LDA on r2SCAN+rVV10 geometries gives an antipolar Pbca HfO2 (100) slab in vacuum (6 cation layers) (indexing cell 10.0 Å × 5.2 Å × 5.0 Å, NH3 uptake of 2 per 26 Å² per side) (remark: not checked against measurements; sensitive to the arrangement of H) an abs(E_vac(top face) − E_vac(bottom face)) of 0.00 eV.

r2SCAN+rVV10 predicts that a free-standing (110) slab of polar orthorhombic (Pca21) ZrO2 with 8 cation layers (c as the polar axis, uptake of 5 H2O per surface in a 37 Å² cell) (remark: not checked against measurements; some molecules are loosely bound and turn easily; sensitive to the arrangement of H) has an abs(E_vac(top face) − E_vac(bottom face)) of 0.01 eV and an ionisation energy change ΔIE from the bare film (bulk band-edge reference, two-face average) of -0.35 eV.

HSE06 on r2SCAN+rVV10 geometries predicts that an unsupported 6-cation-layer Hf0.5Zr0.5O2 (100) slab cleaved from the monoclinic P21/c phase (Hf planes alternating with Zr planes, HF coverage: 2 per 27 Å² cell on each face) (remark: not checked against measurements; sensitive to the arrangement of H) has an abs(E_vac(top face) − E_vac(bottom face)) of 0.00 eV and an ionisation energy change ΔIE from the bare film (bulk band-edge reference, two-face average) of 0.19 eV.